Calculated properties

Crystal & Symmetry & System & Functional & Remark & Result & experiment \\
\hline
Mo2S3Se & R3m & neutral Mo vacancy (site 4 of 4), 36-atom cell, from the pure elements & r2SCAN+D3(BJ)+SOC & doubtful: it includes the strain energy of another functional's geometry & defect formation energy 5.97 eV & - \\
CaMnF6 & C2/m & (010) surface, 8.6 Å film & r2SCAN+rVV10 & - & ionization energy 8.01 eV & - \\
(001) Ba$_{8}$CuGa$_{2}$ surface & C2/m & 15.0 Å film & hybrid DFT (HSE06) & - & density of states within about 0.2 eV of the Fermi level 0.860 states/eV per atom & - \\
(11-20) VMo$_{3}$Ga$_{2}$C$_{2}$ surface & P3m1 & 6.0 Å film & hybrid DFT (HSE06) & - & work function 3.83 eV & - \\
CuAu-ordered CuInS$_{2}$ & P-4m2 & point defect Mn$_\text{Cu}$, 1 in 8 & hybrid DFT (HSE06) & doubtful: the moment doesn't fit the electron count, so bands are partly filled on this k-mesh & calculated widest gap near the Fermi level 0.981 eV; calculated gap between filled and empty levels 0.000 eV; net spin moment of the cell 4.75 μB; largest spin moment on one atom 4.433 μB & undoped CuInS2 (chalcopyrite, I-42d): band gap = 1.53 eV \\
Hf2ZrC2N & P3m1 & (11-20) surface, 4.9 Å film & r2SCAN+SOC & - & calculated band gap 0.00 eV & - \\
Y5SbBi4 & I4/m & - & MACE-MPA-0 (machine-learned potential) & - & bulk modulus 53 GPa & - \\
FeCuSb2O6 & R3 & - & DFT (PBEsol) & - & volume 13.2 Å³/atom & - \\
BaAgGa3 & I4mm & neutral Ba vacancy, 25-atom cell & DFT-LDA & - & density of states within about 0.4 eV of the Fermi level 0.448 states/eV per atom & - \\
Sc$_{2}$Ni$_{6}$Si & P-3m1 & - & DFT-LDA & doubtful: it includes the strain energy of another functional's geometry & energy of formation -0.57 eV/atom & - \\
PtSeTe & P3m1 & (11-20) surface, 7.9 Å film & DFT (PBEsol) & - & work function 5.06 eV & - \\
(110) TaPd surface & P4/nmm & 9.3 Å film & r2SCAN+SOC & doubtful: it includes the strain energy of another functional's geometry & surface energy 2.28 J/m2 & - \\
ZrIr$_{7}$ & Fm-3m & neutral point defect Va$_\text{Ir}$ (next to 10 Ir and 2 Zr), 32-atom cell & r2SCAN+SOC & - & density of states within about 0.4 eV of the Fermi level 0.743 states/eV per atom & - \\
(010) InTeS surface & Cmcm & 13.8 Å film & DFT (r2SCAN) & - & density of states within about 0.2 eV of the Fermi level 0.658 states/eV per atom & - \\
Pb5STe4 & Immm & - & DFT (r2SCAN) & - & volume 33.2 Å³/atom & - \\
Ir$_{2}$ZnAl & P4/mmm & - & DFT-LDA & - & volume 13.0 Å³/atom & - \\